Simulation summary

Task: estimate the DFT (r2SCAN) result for the CN3Zr4 (210) surface [Pm-3m, No. 221] (Zr2CN termination above Zr2N2 and, on the other side, Zr2N2 termination above Zr2CN).
Answer: mean specific surface energy 2.37 J/m^2 and isotropic part of the mean tensile surface stress 1.7 N/m

Q: What does DFT (r2SCAN) give for the (100) surface of Mn3Si [Fm-3m] (ending in 2 Mn over MnSi and, on the other side, ending in MnSi over 2 Mn)?
A: The mean specific surface energy is 1.74 J/m^2 and the isotropic part of the mean tensile surface stress is 2.9 N/m.

Q: What does DFT (r2SCAN) give for the As2C2CrTi3 (0001) surface [P3m1, No. 156] (a half-occupied layer of As termination above Ti and, on the other side, a half-occupied layer of As termination above Cr)?
A: The mean specific surface energy is 1.71 J/m^2 and the isotropic part of the mean tensile surface stress is 3.6 N/m.

Task: estimate the r²SCAN+rVV10 result for the (100) surface of Ca-Sc-Hf-Bi compound Ca2ScHfBi4 [P2/m, No. 10] (a half-occupied layer of Bi termination above Bi and CaHf and, on the other side, a half-occupied layer of Bi termination above CaSc).
Answer: mean specific surface energy 1.03 J/m^2 and isotropic part of the mean tensile surface stress 0.4 N/m

Task: estimate the DFT (r2SCAN) result for the double perovskite Ca2InNbO6 (001) surface (2 O termination above InNb and, on the other side, Ca2O2 termination above 2 O).
Answer: mean specific surface energy 1.26 J/m^2, occupied surface-state energy referenced to the valence band top 0.45 eV and isotropic part of the mean tensile surface stress 0.7 N/m

Task: estimate the DFT (r2SCAN) result for the (001) surface of Ca2YIrO6 (calcium yttrium iridium oxide) [P21/c, No. 14] (O termination above 2 Ca and, on the other side, 2 O termination above YIr).
Answer: mean specific surface energy 1.27 J/m^2 and isotropic part of the mean tensile surface stress -0.3 N/m

Task: estimate the DFT (r2SCAN) result for the filled skutterudite Fe4P12U (110) surface (a half-occupied layer of P termination above Fe2P2 and, on the other side, a half-occupied layer of P termination above P).
Answer: mean specific surface energy 1.82 J/m^2, occupied surface-state energy referenced to the valence band top 0.13 eV, depth of empty surface states below the conduction band minimum 0.11 eV and isotropic part of the mean tensile surface stress -0.2 N/m

Task: estimate the DFT (r2SCAN) result for the (100) surface of MgCo2S4 (magnesium cobalt sulfide) [Fd-3m, No. 227] (a half-occupied layer of Mg termination above 2 S).
Answer: mean specific surface energy 0.87 J/m^2, occupied surface-state energy referenced to the valence band top 0.72 eV and isotropic part of the mean tensile surface stress 0.2 N/m